Simulation summary

| Compound | Symmetry | Case | Theory | Remark | Result | lab value |
|---|---|---|---|---|---|---|
| trigonal Hf₃Mo₃C₂N₄ | No. 164 | at 10 GPa | DFT (PBEsol) | - | volume 10.8 Å³ per atom | - |
| Bi2S | P-3m1 | - | PBE+D3(BJ) | - | crystal density 8.758 g/cm3; mean nearest-neighbour (NN) spacing 2.962 angstrom; cell length a 4.074 angstrom; lattice parameter c 23.75 angstrom; average S-site bond length (first coordination sphere) 2.941 angstrom | - |
| Mg2WB6 | P6/mmm | +2% biaxial strain in the (0001) plane | DFT (r2SCAN) | - | density of states within about 0.2 eV of the Fermi energy 0.240 states/eV per atom | - |
| monoclinic SrCaMg₄Sb₄ | No. 10 | - | PET-OMat-S (machine-learned potential) | - | formation energy from the elements -0.72 eV per atom | - |
| monoclinic MnCl₂ | No. 12 | biaxially strained by -2% in the (001) plane | DFT (PBEsol) | - | net magnetic moment μ 0.00 μB/atom | - |
| trigonal SnSSe | No. 156 | - | PBE+D3(BJ) | - | c33 30.64 GPa; c44 11.31 GPa | - |
| AlNbO2Se2 | Cmmm | - | DFT (PBEsol) | - | density of states within about 0.2 eV of the Fermi energy 0.395 states/eV per atom | - |
| WSSe | - | two-dimensional structure, constrained to the PtSSe lattice | DFT (PBEsol) | - | mean nearest-neighbour (NN) spacing 2.505 angstrom; distance between the outermost atomic planes 2.844 angstrom; ⟨d⟩ from the W site to its 6 NNs 2.529 angstrom | - |
| trigonal NaNiAlF₆ | No. 150 | - | PBE+U | - | maximum site-projected spin moment 1.860 Bohr magnetons | - |
| MgInAlO4 | R3m | at 4.5 GPa | RPBE | - | hole effective mass mh* harmonically averaged over directions 2.518 m₀ | - |
| rhombohedral LiInO₂ | No. 166 | - | MS2 | doubtful: it includes the strain energy of another functional's geometry | formation energy from the elements -1.76 eV per atom | - |
| InAlN2 | P-6m2 | on the lattice of ScAlN2 | r2SCAN0 | - | theoretical bandgap energy 2.93 eV | Al0.5In0.5N (alloy, wurtzite, P63mc): optical gap = 2.56 eV (film, sputtered on sapphire, degenerate n-type 10^20-10^21 cm-3, Burstein-Moss shifted) |
| hexagonal Ca₅As₃H | No. 193 | biaxially strained by -2% in the (0001) plane | DFT (PBEsol) | - | hole effective mass mh* harmonically averaged over directions 0.154 m₀; strain energy Es 8.658 meV atom⁻¹; mean in-plane stress (negative in compression) -3.146 GPa | - |
| Ni2AsBi | P-6m2 | +0.75% biaxial strain in the (0001) plane | DFT (PBE) | - | density of states within about 0.2 eV of the Fermi energy 0.639 states/eV per atom; ⟨vF⟩ 5.350 10⁵ m/s | - |
| monoclinic VRu₂NbO₈ | No. 6 | - | DFT (PBEsol) | doubtful: the average over energy may be far from the value at the Fermi level itself, and can even change the other way | density of states within about 0.4 eV of the Fermi energy 0.533 states/eV per atom | - |
| half-Heusler TiNiGe | - | - | MACE-MPA-0+D3(BJ) (machine-learned potential) | without LO-TO splitting | highest optical phonon frequency at Γ 251 cm-1 | - |
| trigonal BaZn₂P₂ | No. 164 | - | HSEsol | - | theoretical bandgap energy 1.11 eV | - |
| VSi2 | I4/mmm | - | PET-OMat-S (machine-learned potential) | without LO-TO splitting | highest optical phonon frequency at Γ 392 cm-1 | - |
| hexagonal Zr₃C₂ | No. 194 | - | SCAN | - | density of states within about 0.2 eV of the Fermi energy 0.232 states/eV per atom | - |
| tetragonal Co₃Ni₂Si₁₀ | No. 139 | (110) biaxial strain, ε∥ = -2.4%, ε⊥ = 0 | DFT (PBE) | - | mean nearest-neighbour (NN) spacing 2.280 angstrom; min. Co–1NN distance 2.266 angstrom; longest Co bond length in the first coordination shell 2.299 angstrom | - |
| AlN | - | (0001) biaxial strain, ε∥ = +2%, ε⊥ = 0 | DFT (PBE) | - | static k value 9.3 | unstrained AlN (hexagonal, P63mc): static permittivity = 8.9 (at 1 MHz) |
| rhombohedral Zn₂BiBr | No. 160 | - | PBE+D3(BJ) | - | crystal density 5.724 g/cm3; mean nearest-neighbour (NN) spacing 2.677 angstrom; cell length a 4.541 angstrom; lattice parameter c 20.45 angstrom; ⟨d⟩ from the Bi site to its 4 NNs 2.633 angstrom | - |
| SrZrTe6 | - | sheet, +2.4% biaxial strain in its plane | DFT (PBEsol) | - | density of states within about 0.2 eV of the Fermi energy 0.448 states/eV per atom; avg. in-plane σ2D (tension > 0) 3.983 N/m | - |
| tetragonal Ba₂MnNiO₆ | No. 123 | +1% uniaxial deformation along [110] | SCAN | - | net magnetic moment μ 0.52 μB/atom | - |